Relaxed structures from a DFT study of these cases:
- a Ga dangling bond (backed by three N) with Mg in place of the Ga near the interface of HfO2 on GaN(0001)
- a Ga dangling bond (backed by three N) near the interface of HfO2 on GaN(0001)

They can include metastable forms and reference structures, such as a clean host or a free molecule. Learned potentials proposed many of the starting structures, and made any amorphous part.

A periodic cell (Ga74H3Hf36MgN75O73), relaxed in HSE06:
262
Lattice="11.4785 0 0 -0.4415 11.47 0 0.3635 -0.1144 23.3649" pbc="T T T"
N 6.723 0.422 0.085
N 8.952 2.602 0.088
N 5.779 3.38 0.084
N 2.57 3.978 0.115
N 4.894 6.388 0.121
N 10.253 7.873 0.097
N 0.997 10.254 0.117
N 0.575 1.591 0.19
N 10.978 4.723 0.157
N 1.839 7.027 0.151
N 7.003 8.637 0.209
N 4.169 9.347 0.217
N 8.011 5.638 0.274
N 9.333 10.927 0.333
N 3.669 0.98 0.366
Ga 4.375 4.572 0.723
Ga 0.555 8.43 0.708
Ga 8.821 9.078 0.73
Ga 8.487 0.845 0.792
Ga 10.735 2.91 0.825
Ga 7.549 3.788 0.783
Ga 1.262 5.261 0.805
Ga 9.836 6.111 0.83
Ga 5.843 10.078 0.848
Ga 2.8 10.597 0.769
Ga 5.394 1.627 0.871
Ga 2.249 2.202 0.901
Ga 6.634 6.862 0.948
Ga 3.559 7.61 0.896
Ga -0.334 11.388 0.991
N 4.446 4.575 2.721
N 0.514 8.392 2.711
N 8.885 9.134 2.728
N 8.472 0.761 2.757
N 5.383 1.54 2.803
N 2.272 2.257 2.835
N 10.68 3.001 2.793
N 7.578 3.814 2.755
N 1.359 5.316 2.765
N 9.78 6.102 2.784
N 3.581 7.62 2.821
N 5.83 9.975 2.801
N 2.733 10.666 2.76
N 6.668 6.856 2.851
N -0.373 11.414 2.887
Ga 6.715 0.273 3.431
Ga 3.613 0.978 3.408
Ga 8.904 2.534 3.413
Ga 5.799 3.334 3.395
Ga 2.699 4.059 3.405
Ga 11.087 4.8 3.413
Ga 8.022 5.587 3.43
Ga 4.891 6.333 3.43
Ga 1.799 7.103 3.4
Ga 10.225 7.895 3.39
Ga 7.135 8.665 3.419
Ga 4.06 9.418 3.406
Ga 0.985 10.139 3.426
Ga 9.312 10.909 3.418
Ga 0.507 1.746 3.466
N 6.706 0.237 5.373
N 3.607 0.987 5.359
N 0.5 1.758 5.405
N 8.902 2.524 5.377
N 5.808 3.308 5.35
N 2.709 4.062 5.364
N 11.095 4.813 5.376
N 8.014 5.589 5.379
N 4.914 6.351 5.375
N 1.817 7.107 5.362
N 10.217 7.885 5.362
N 7.136 8.646 5.376
N 4.05 9.402 5.362
N 0.958 10.158 5.378
N 9.326 10.921 5.374
Ga 8.465 0.735 6.019
Ga 5.376 1.51 5.971
Ga 2.28 2.265 5.981
Ga 10.662 3.038 6.035
Ga 7.577 3.803 5.998
Ga 4.478 4.569 5.991
Ga 1.379 5.329 6.008
Ga 9.782 6.1 6.008
Ga 6.682 6.867 6.009
Ga 3.586 7.625 5.998
Ga 0.5 8.379 6.012
Ga 8.893 9.147 6.044
Ga 5.81 9.919 6.002
Ga 2.726 10.673 5.996
Ga 11.097 11.432 5.998
N 5.386 1.493 7.912
N 2.283 2.265 7.926
N 4.489 4.565 7.933
N 5.799 9.912 7.949
N 2.719 10.676 7.942
N 11.539 -0.02 7.95
N 8.466 0.722 7.972
N 10.67 3.039 8.009
N 7.585 3.797 7.95
N 1.381 5.328 7.976
N 9.778 6.089 7.966
N 6.676 6.865 7.968
N 3.585 7.622 7.96
N 0.501 8.38 7.964
N 8.892 9.15 8.013
Ga 3.621 0.998 8.536
Ga 5.808 3.271 8.535
Ga 2.729 4.043 8.543
Ga 6.69 0.213 8.588
Ga 0.537 1.746 8.593
Ga 8.889 2.502 8.586
Ga 11.095 4.839 8.639
Ga 8.006 5.593 8.586
Ga 4.907 6.348 8.594
Ga 1.827 7.116 8.603
Ga 10.22 7.861 8.638
Ga 7.103 8.653 8.646
Ga 4.041 9.408 8.595
Ga 0.943 10.179 8.559
Ga 9.359 10.939 8.657
N 6.694 0.198 10.536
N 3.644 1.008 10.462
N 5.814 3.251 10.463
N 2.761 4.031 10.479
N 7.984 5.587 10.54
N 4.007 9.418 10.55
N 0.935 10.196 10.494
N 0.578 1.767 10.566
N 8.882 2.49 10.56
N 4.87 6.334 10.56
N 1.821 7.105 10.585
N 10.268 7.811 10.572
N 7.024 8.651 10.59
N 9.395 10.996 10.621
N 11.107 4.832 10.651
Ga 2.371 2.267 11.123
Ga 10.672 3.011 11.064
Ga 7.546 3.789 11.052
Ga 4.518 4.517 11.115
Ga 1.466 5.274 11.123
Ga 6.649 6.878 11.139
Ga 0.491 8.436 11.101
Mg 8.884 9.124 11.132
Ga 2.698 10.72 11.079
Ga 11.587 -0.012 11.245
Ga 8.437 0.672 11.166
Ga 5.394 1.488 11.162
Ga 3.574 7.649 11.184
Ga 9.721 6.118 11.286
Ga 5.746 9.935 11.266
O 10.584 2.77 12.915
O 7.514 3.687 12.927
O 4.784 4.215 12.946
O 2.045 5.269 12.941
O 2.495 11.035 12.864
O 5.362 1.278 12.968
O 2.495 2.393 13.023
O 6.404 6.883 12.991
O 0.621 8.63 12.988
O 0.324 0.074 13.127
O 8.31 0.568 13.11
O 9.279 6.372 13.06
O 3.393 7.864 13.074
O 5.633 9.922 13.138
Hf 8.805 2.456 13.891
Hf 1.532 7.051 13.882
Hf 0.686 1.929 13.981
Hf 6.404 5.091 14.087
Hf 3.905 0.838 14.164
Hf 5.144 8.043 14.174
Hf 3.318 4.341 14.329
Hf 1.225 10.205 14.329
O 4.687 6.032 14.611
O 11.438 5.989 14.684
Hf 6.855 11.101 14.66
O 6.863 9.005 14.948
O 9.015 4.092 15.03
Hf 9.43 6.192 14.998
O 1.862 0.81 15.152
O 1.465 3.417 15.195
O 3.073 10.468 15.169
O 10.454 1.83 15.358
O 2.407 5.916 15.418
O 7.731 1.709 15.501
O 3.957 2.54 15.455
O 1.453 8.287 15.467
O 5.543 0.408 15.558
O 7.435 6.277 15.553
O 6.017 4.091 15.785
O 11.321 10.16 15.792
O 8.546 10.744 15.873
O 4.298 8.389 16.094
O 9.69 7.945 16.213
Hf 0.693 4.959 16.327
Hf 10.729 0.187 16.677
Hf 6.007 2.233 16.705
Hf 7.849 8.873 16.655
Hf 9.38 3.145 16.886
O 9.974 5.275 16.857
Hf 4.176 10.395 16.857
Hf 2.526 2.224 17.048
Hf 2.991 7.129 16.989
O 6.231 10.18 17.107
Hf 0.005 8.588 17.166
O 4.66 5.871 17.314
O 2.434 4.352 17.352
Hf 6.685 5.463 17.413
O 0.738 6.607 17.495
O 0.846 1.221 17.554
O 7.55 3.455 17.567
O 11.371 3.622 17.619
O 3.545 0.522 17.723
O 2.076 8.906 17.849
O 6.923 7.508 17.882
O 9.808 1.448 18.029
O 4.423 2.829 18.107
O 10.637 10.2 18.185
O 6.119 0.922 18.349
O 8.197 9.587 18.664
Hf 3.828 4.741 18.799
O 8.405 5.8 18.828
O 4.431 9.836 18.841
Hf 10.369 5.621 18.861
O 3.068 6.722 19.06
O 10.447 7.647 19.113
Hf 11.525 2.27 19.199
O 5.868 4.842 19.241
Hf 6.38 10.571 19.155
O 2.118 2.76 19.331
Hf 4.341 1.149 19.624
O 10.073 3.727 19.654
Hf 7.903 7.597 19.712
Hf 2.861 8.912 19.712
Hf 9.654 10.481 19.947
O 11.413 0.563 20.306
O 8.366 0.167 20.427
O 6.439 8.919 20.434
O 2.35 10.693 20.373
O 5.725 0.059 20.733
O 5.556 2.502 20.699
O 1.363 5.125 20.794
O 1.362 7.891 20.853
O 3.909 4.706 20.952
O 9.046 8.741 20.983
O 10.065 5.903 21.07
O 4.008 7.918 21.125
Hf 6.161 4.408 21.151
O 6.886 6.464 21.177
O 11.162 9.866 21.245
O 2.956 1.479 21.317
O 11.671 2.849 21.297
O 7.935 3.412 21.28
Hf 10.847 7.83 21.294
Hf 2.136 3.344 21.438
Hf 7.103 1.337 21.497
Hf 2.646 6.44 21.452
Hf 1.45 -0.064 21.615
Hf 9.998 3.93 21.684
Hf 5.784 8.028 22.068
H 8.271 5.761 22.65
H 3.979 0.971 22.714
H 9.802 10.809 22.689
